Simulation summary

1. bare GaP (110) surface, reaction As4(g) → As4* (adsorption of a growth species), 1.25 nm² cell: r2SCAN+rVV10 (remark: not checked against measurements) adsorption energy, negative values indicate binding -0.74 eV
2. wurtzite GaN with P on 8.33% of the anion sites, stress-free, Ga48P4N44 cell, single domain: r2SCAN+rVV10 piezoelectric tensor component e33 at fixed internal coordinates -0.86 C/m², relaxed-ion minus clamped-ion piezoelectric constant e33 1.57 C/m², elastic constant C33 without internal-strain relaxation 435 GPa
3. 3C-SiC in F-43m, Cu on Si's site, net spin 2 μB at charge +1 and 3 μB at charge 0: HISS + one-dimensional multiphonon theory with HSE06 coupling (remark: the spin is unsure; such values missed their lab check badly, and real capture can be far faster) hole trapping cross-section at room temperature, direct multiphonon mechanism, trap charge 0 before capture 7.1e-15 cm²
4. HfO2 in the orthorhombic Pbcn structure with 6.25% Nd on the cation sublattice and 1.56% charge-compensating vacancies on the O sublattice, clamped to the polar phase's (001) plane at -2% biaxial strain, in its own lowest orientation, one quasi-random Hf30Nd2O63 cell: r2SCAN+rVV10 (remark: not checked against measurements) shortest edge length of the pseudo-cubic unit cell 4.940 Å, intermediate edge length of the pseudocubic cell 5.153 Å, longest pseudocubic lattice constant 5.680 Å
5. gaseous MnCp(C2Me2)(CO)⁻, quartet, anion of: (2-butyne)(carbonyl)(cyclopentadienyl)manganese: ωB97M-V//ωB97X-D3(BJ) (remark: a ground state's spin is unsure; spin-contaminated) ΔEel(quartet → doublet) 0.14 eV
6. gaseous Si(NMe2)3(NEtMe), name: tris(dimethylamino)(ethylmethylamino)silane: binary-encounter-Bethe (BEB) theory on Hartree-Fock orbitals with an ωB97M-V threshold (remark: this method missed its lab check) total electron-impact ionization cross section at the peak 36.0 Å²
7. bare TaN(100) in the cubic structure following oxygen adsorption, 15.6 × 10¹⁴ cm⁻² O added, reaction O(g) → O(surface), 0.77 nm² cell: rev-vdW-DF2//r2SCAN+rVV10 (remark: not checked against measurements; a rebuilt layer, which a real surface needn't reach; r2SCAN+rVV10's magnetism here may be an artefact; the slab may be too thin; the starting surface has a lower form) avg. reaction energy, zero to current coverage -7.15 eV
8. zircon-type hafnium(IV) silicate, defect pair of a La dopant on a Hf site and a B dopant on a Si site, in its lowest form at each charge: HSE06 (remark: not checked against measurements) relaxation volume of the defect with charge 0 12.3 Å3, rate of change of formation energy with (001) in-plane biaxial tensile strain at charge 0 -179 meV/%, strain sensitivity of the defect formation energy under [100] uniaxial tensile stress, signed minimum over orientations (q = 0) -86 meV/%, strain sensitivity of the defect formation energy under [100] uniaxial tensile stress, signed maximum over orientations (q = 0) -84 meV/%
9. In2O3 (amorphous), O atom (bonded to 3 In at 2.05 to 2.10 Å), defect-free, quenched sample 5: r2SCAN with semicore states (remark: such values missed their lab check; a learned potential made the glass; the sign means little, as η is near 1) ¹⁷O quadrupole coupling constant (C_Q) 3.31 MHz
10. monoclinic hafnium(IV) oxide in P21/c, monoclinic, Ag dopant on a Hf site, charge 0, spin 1/2, about C1 symmetry, nucleus: Hf with 7 O at 2.07 to 2.16 Å, 2.07 Å from the atom with the most spin: r2SCAN on HSE06 geometries atomic spin population (Voronoi partitioning) -0.017 electrons
11. amorphous phase of In-Ga-Zn-O with 1:3:2 cation stoichiometry, Zn atom (bonded to 4 O; 3.82 Å from the defect) at an O vacancy (charge 0; the missing O was bonded to 2 Ga and 2 Zn; nearest metals Zn at 1.5 Å, Ga at 1.5 Å, Zn at 2.3 Å, Ga at 2.3 Å and Ga at 3.5 Å): LAK on r2SCAN geometries (remark: such values missed their lab check; a learned potential made the glass) ⁶⁷Zn NMR quadrupolar coupling parameter C_Q 39.1 MHz
12. the aqueous cleavage of the Si-Si bond of SiH2F-SiH3 (a cluster model of silicon) by HF2⁻ with NH4⁺, 3 further explicit waters, etchant at 1 mol/L, its parts already together, associative path: r2SCAN-D4/SMD//B3LYP-D4 (remark: this method missed its lab check) free energy of the pre-reaction complex with respect to the isolated reactants at 25 °C 16.9 kJ/mol, Gibbs free energy of the first transition state (Si-F bond formation and 2 H transfers) relative to the separated reactants at 25 °C 25.4 kJ/mol, Gibbs free energy at 25 °C of adduct intermediate Int1 referenced to the infinitely separated reactants 9.0 kJ/mol, Gibbs free energy ΔG at 25 °C of the second transition state, in which the Si–Si bond breaks, referenced to infinitely separated reactants 71.7 kJ/mol, Gibbs free energy of the second intermediate (bond cleaved, new group on the central atom) relative to the separated reactants at 25 °C 68.4 kJ/mol, G_rel of TS3 (forming Si···O bond, 3 H transfers, zero at separated reactants, 25 °C) 61.2 kJ/mol
13. amorphous In-Ga oxide (In:Ga = 2:1), O atom (bonded to 3 In and 1 Ga; 2.98 Å from the defect) at an O vacancy (charge 0; the missing O was bonded to 1 In and 2 Ga; nearest metals In at 1.8 Å, Ga at 1.8 Å, Ga at 2.7 Å, Ga at 3.0 Å and In at 3.6 Å): r²SCAN (remark: such values missed their lab check; a learned potential made the glass; the structure isn't a minimum in HSE06; it may ionize in a larger cell; the sign means little, as η is near 1) ¹⁷O quadrupole coupling constant (C_Q) -2.28 MHz, EFG asymmetry parameter η 0.96
14. cubic zinc monosulfide, Sc dopant on a Zn site, with the pure elements as reservoirs: r2SCAN with HSE06 band edges (remark: not checked against measurements) formation energy with the Fermi level at midgap -1.83 eV, q minimizing the formation energy E_f(q) at EF = Eg/2 above the VBM 1 e
15. C on Si's site with added H near the interface of SiO2 on the polar faces of 4H-SiC, 3.8 Å into the 4H-SiC from interface 2, the C face, (000-1), of 4H-SiC against SiO2: HISS (remark: one site in one model; the passivant doesn't stay bonded at the defect; not checked against measurements) energy of the passivation reaction with atoms taken from or returned to H2 molecules, for a Fermi level in the middle of the 4H-SiC band gap (negative when exothermic) 0.24 eV
16. cadmium(II) telluride, Ta dopant on a Cd site, net spin 1 μB at charge +2 and 2 μB at charge +1: r2SCAN + one-dimensional multiphonon theory with HSE06 coupling (remark: other routes probably dominate; such values missed their lab check badly, and real capture can be far faster) direct MPE electron capture cross section at room temperature (initial charge +2) 2.8e-21 cm², hole trapping cross-section at room temperature, direct multiphonon mechanism, trap charge +1 before capture 6.5e-22 cm²
17. shorted capacitor of wurtzite AlN (0001) on Pt(111) and under Ti-ended TiN(111), 8 cation planes thick, fcc Pt and rock-salt TiN strained to fit the film, abrupt single-domain model, polarized away from the top interface, at the interface that the polarization points away from: r2SCAN+rVV10 (remark: not checked against measurements) interlayer spacing between the last cation layer of the film and the first electrode layer 2.62 Å, rumpling of the electrode's first atomic plane 0.00 Å, Bader charge summed over the near half of the electrode, per interface area 5.47 e/nm², mean QTAIM charge of the outermost N atoms in the film -2.26 e, furthest extent of the film's nitrogen beyond its last cation layer towards the electrode 0.59 Å
18. Al6Re in Cmcm, orthorhombic, 0.2 at.% excess Al: r2SCAN + dilute-defect thermodynamics (remark: this method missed its lab check on diffusion in compounds; a lower path may exist) Q_eff for Re interstitial-mediated diffusion, ∥ b, 300 °C (E_f + Em) 5.27 eV
19. rutile tin(IV) oxide, vacant Sn site, net spin 1 μB at charge -3 and 0 μB at charge -4: HISS (remark: an unsure charge correction; this method missed its lab check) trap level Et − Ev (3-/4-) 3.15 eV, trap depth Ec − Et (3-/4-) 0.90 eV
20. the reaction Hf(NH3)I2* → Hf(NH3)I* + I* on Hf/N-terminated HfN(100): harmonic transition-state theory on rev-vdW-DF2 (remark: this method missed its lab check on barriers) base-10 logarithm of the forward reaction rate constant in s⁻¹ at 200 °C 8.5, base-10 logarithm of the forward reaction rate constant in s⁻¹ at 300 °C 9.3, base-10 logarithm of the forward reaction rate constant in s⁻¹ at 400 °C 9.9
21. Nb in Im-3m, interstitial B, most stable site, B next to 6 Nb, B taken from B2H6 with release of H2: r²SCAN (remark: this method missed its lab check on heats of solution) heat of solution without zero-point correction 0.05 eV, ZPE-corrected solution energy -0.28 eV
22. a single Ag adatom on Au(111) under 1.5% of biaxial tension: RPBE (remark: the same calculation in r2SCAN+rVV10 missed its lab check on metal adatoms) ΔE_ads from the free atom (negative = exothermic) -1.691 eV
23. the gas-phase protolysis Ir(CH3O)2F4 + CH3OH → Ir(CH3O)3F3 + HF: r2SCAN-D4//ωB97X-D3(BJ) (remark: the same calculation in ωB97M-V missed its lab check on transition metals' reaction enthalpies; strong spin-orbit coupling is left out) ΔrH(298 K) -28.2 kJ/mol
24. short-circuited Ru(0001)/Pca2_1-Hf0.5Zr0.5O2(111)/Ru(0001) heterostructure, 6 cation planes thick, ordered alloy, hcp Ru strained to fit the film, abrupt single-domain model, polarization counted from cubic fluorite, with Zn in place of all the outermost cations and 1 O removed for each outermost cation at its top interface, polarized toward the top interface: PBEsol on r2SCAN+rVV10 geometries (remark: not checked against measurements) Φn(top interface) − Φn(stoichiometric top interface) 0.55 eV